{"formula": "Al1 In1 La2", "sg": "P4/mmm, #123", "xc": "PET-MAD-S 1.6 (machine-learned potential)", "remark": "doubtful: it relaxed to a cell whose proportions differ from the given one's by over 8%", "C11 [GPa]": 40.44, "C12 [GPa]": 62.05, "C13 [GPa]": 40.91, "C33 [GPa]": 39.85, "C44 [GPa]": 30.62}
{"formula": "CaCu2SiTe4", "sg": "I-42m", "xc": "PBEsol", "remark": "doubtful: the cell is unstable against strain in DFT", "C11 [GPa]": 66.52, "C12 [GPa]": 53.12, "C13 [GPa]": 42.20, "C33 [GPa]": 44.52, "C44 [GPa]": -46.01}
{"formula": "Ge1 Nb1 Y1", "sg": "P4/nmm, #129", "xc": "r²SCAN", "remark": "doubtful: the cell is unstable against strain in DFT", "C11 [GPa]": 128.2, "C12 [GPa]": 136.3, "C13 [GPa]": 63.02, "C33 [GPa]": 187.9, "C44 [GPa]": 66.21}
{"formula": "Ge1 In2 N4 Sn1", "sg": "I-42m, #121", "xc": "HSE06", "remark": "doubtful: the cell is unstable against strain in DFT", "C11 [GPa]": 194.1, "C12 [GPa]": 109.3, "C13 [GPa]": 118.0, "C33 [GPa]": 154.3, "C44 [GPa]": -385.6}
{"formula": "Ir1 La1 Sb1", "sg": "I41md, #109", "xc": "MACE-MPA-0 (machine-learned potential)", "C11 [GPa]": 95.87, "C12 [GPa]": 50.23, "C13 [GPa]": 81.05, "C33 [GPa]": 150.3, "C44 [GPa]": -5.67}
{"formula": "HfMnAuRh", "sg": "F-43m", "xc": "PET-OMat-S (machine-learned potential)", "C11 [GPa]": 135.2, "C12 [GPa]": 149.3, "C44 [GPa]": 44.55}
{"formula": "Ba1 In1 Ni1", "sg": "P63/mmc, #194", "xc": "MACE-MPA-0 (machine-learned potential)", "C11 [GPa]": 46.92, "C12 [GPa]": 52.96, "C13 [GPa]": 14.17, "C33 [GPa]": 42.63, "C44 [GPa]": 14.06}
{"formula": "Pb1 S4 Zn3", "sg": "I-42m, #121", "xc": "PET-MAD-S 1.6 (machine-learned potential)", "C11 [GPa]": 80.53, "C12 [GPa]": 56.56, "C13 [GPa]": 55.29, "C33 [GPa]": 65.10, "C44 [GPa]": -8.51, "maximum zone-centre vibrational frequency of the computational cell [cm-1]": 305.6}
{"formula": "NaBe4As3", "sg": "P4/mmm", "xc": "GAM", "remark": "doubtful: the cell is unstable against strain in DFT", "C11 [GPa]": 143.8, "C12 [GPa]": -6.61, "C13 [GPa]": 15.29, "C33 [GPa]": 68.81, "C44 [GPa]": -5.10}
{"formula": "As1 B3 In1 P3", "sg": "P3m1, #156", "xc": "LDA", "remark": "doubtful: the cell is unstable against strain in DFT", "C11 [GPa]": 238.4, "C12 [GPa]": 63.08, "C13 [GPa]": 18.30, "C33 [GPa]": 66.92, "C44 [GPa]": -36.70}
{"formula": "Ag1 Ga2 Ge1", "sg": "P4/mmm, #123", "xc": "PET-OMat-S (machine-learned potential)", "remark": "doubtful: it relaxed to a cell whose proportions differ from the given one's by over 8%", "C11 [GPa]": 61.71, "C12 [GPa]": 51.43, "C13 [GPa]": 50.51, "C33 [GPa]": 106.8, "C44 [GPa]": -1.72}
{"formula": "Ba2 O1 P2 Sc2", "sg": "I4/mmm, #139", "xc": "SevenNet-l3i5 (machine-learned potential)", "C11 [GPa]": 121.4, "C12 [GPa]": 41.37, "C13 [GPa]": -0.07, "C33 [GPa]": -0.41, "C44 [GPa]": -0.06}
{"formula": "Al1 La2 Y1", "sg": "I-4m2, #119", "xc": "PBEsol", "remark": "doubtful: the cell is unstable against strain in DFT", "C11 [GPa]": 26.90, "C12 [GPa]": 84.14, "C13 [GPa]": 24.93, "C33 [GPa]": 70.90, "C44 [GPa]": 27.79}
{"formula": "C1 Ga2 O1", "sg": "R-3m, #166", "xc": "MACE-MPA-0 (machine-learned potential)", "C11 [GPa]": 185.4, "C12 [GPa]": 188.3, "C13 [GPa]": 90.97, "C33 [GPa]": 275.1, "C44 [GPa]": 8.67}
{"formula": "Ti5Ir4Al", "sg": "P4/mmm", "xc": "PBEsol", "remark": "doubtful: the cell is unstable against strain in DFT", "C11 [GPa]": 191.1, "C12 [GPa]": 252.2, "C13 [GPa]": 166.3, "C33 [GPa]": 291.7, "C44 [GPa]": 83.96}
{"formula": "K1 Nb1 Se4 Tl2", "sg": "I-42m, #121", "xc": "PET-MAD-S 1.6 (machine-learned potential)", "C11 [GPa]": 43.73, "C12 [GPa]": 8.34, "C13 [GPa]": 8.11, "C33 [GPa]": 37.63, "C44 [GPa]": 1.50}
{"formula": "Ag1 In1 Sn1", "sg": "P63mc, #186", "xc": "PET-OMat-S (machine-learned potential)", "C11 [GPa]": 48.88, "C12 [GPa]": 48.97, "C13 [GPa]": 36.30, "C33 [GPa]": 50.97, "C44 [GPa]": 10.83}
{"formula": "ScHf3Nb2", "sg": "P-62m", "xc": "MACE-MPA-0 (machine-learned potential)", "remark": "doubtful: the cell is unstable against strain in DFT", "C11 [GPa]": 99.51, "C12 [GPa]": 147.8, "C13 [GPa]": 85.48, "C33 [GPa]": 180.9, "C44 [GPa]": 30.00}
{"formula": "Al1 Nb1 Ru1", "sg": "P-6m2, #187", "xc": "PET-OMAD-S (machine-learned potential)", "C11 [GPa]": 285.5, "C12 [GPa]": 196.5, "C13 [GPa]": 115.0, "C33 [GPa]": 291.4, "C44 [GPa]": -3.19}
{"formula": "NaIF2", "sg": "P63/mmc", "xc": "PBEsol", "remark": "doubtful: the cell is unstable against strain in DFT", "C11 [GPa]": 36.27, "C12 [GPa]": 13.27, "C13 [GPa]": 15.53, "C33 [GPa]": 51.89, "C44 [GPa]": -27.27}
{"formula": "Al1 Ir1 Nb1 Ni1", "sg": "F-43m, #216", "xc": "PET-OMat-S (machine-learned potential)", "C11 [GPa]": 185.4, "C12 [GPa]": 208.4, "C44 [GPa]": -86.81}
{"formula": "Au1 Cu2 Zn3", "sg": "P4/mmm, #123", "xc": "PET-OMAD-S (machine-learned potential)", "remark": "doubtful: it relaxed to a cell whose proportions differ from the given one's by over 8%", "C11 [GPa]": 125.5, "C12 [GPa]": 127.5, "C13 [GPa]": 119.4, "C33 [GPa]": 147.4, "C44 [GPa]": 74.05}
{"formula": "TaRhAgCu", "sg": "F-43m", "xc": "HSE06", "remark": "doubtful: the cell is unstable against strain in DFT", "C11 [GPa]": 167.3, "C12 [GPa]": 203.4, "C44 [GPa]": 52.82}
{"formula": "SbGa3P3As", "sg": "R3m", "xc": "PET-OMat-S (machine-learned potential)", "C11 [GPa]": 99.74, "C12 [GPa]": 41.19, "C13 [GPa]": 21.51, "C33 [GPa]": 96.67, "C44 [GPa]": -43.71}